* Li2NaF3 (No. 139), +1% uniaxial strain along [001]: PBE average transverse strain -0.250 %
* Nb6CN2 (No. 164), -1% biaxial strain in the (0001) plane: r2SCAN (remark: doubtful: the average over energy may be far from the value at the Fermi level itself, and can even change the other way) density of states N(E) averaged over approximately EF ± 0.2 eV 0.412 states/eV per atom
* Ga2In2P2SbAs (No. 8): PBEsol ΔEf -0.2 eV atom⁻¹
* Zr2TiNiSi4 (Pm): MACE-MPA-0 (machine-learned potential) (remark: without LO-TO splitting) highest-frequency Γ mode without LO–TO splitting 362 cm^-1
* NbCuO3 (No. 161): PBE+U (remark: doubtful: it includes the strain energy of another functional's geometry) total-energy difference E − E_R-3c -5.54 meV per atom
* ZrTiO4 (No. 65), on the lattice of HfZrO4: r2SCAN hole effective mass mh* harmonically averaged over directions 2.089 m0
* Ge2Si3 (No. 166), +4.5% biaxial strain in the (11-20) plane: GFN1-xTB (tight binding) volume 24 Å³/atom
* W2Ta2CN3 (No. 123), at 8 GPa: PBE density of states N(E) averaged over approximately EF ± 0.2 eV 0.531 states/eV per atom
* TeSe11 (No. 5), +2.4% biaxial strain in the (001) plane: LDA calculated minimum direct band gap 0.525 eV
* RuNiAl2 (Cmmm), P4/mmm order with 67% unlike pairs: PET-OMat-S (machine-learned potential) volume 13 Å³/atom
* SnMgO2 (No. 74), at 2 GPa: rev-vdW-DF2 calculated electronic band gap 1.7 eV
* rutile NiF2: WC calculated minimum direct band gap 1.255 eV; vs measured: band gap = 9.0 eV
* Cs2SnGeCl6 (P4/mmm): PET-MAD-S 1.6 (machine-learned potential) incompressibility 26 GPa
* Ge2Si (No. 156), -0.75% uniaxial strain along [11-20]: GFN1-xTB (tight binding) (remark: doubtful: the gap is so narrow that the bands may be inverted) effective mass of electrons 0.33 m0
* MgSnTe2 (No. 166), at 3 GPa: LDA density of states N(E) averaged over approximately EF ± 0.2 eV 0.083 states/eV per atom
* NbAlSr2O6 (No. 123), -2% biaxial strain in the (100) plane: PBEsol (remark: doubtful) hole effective mass mh* harmonically averaged over directions 1.227 m0